DFT results

Within DFT (r2SCAN), BaPt3Ge [No. 107] (on the lattice of BaAu3Ge) is found to have a density of states N(E) averaged over approximately EF ± 0.2 eV of 0.591 states/eV per atom.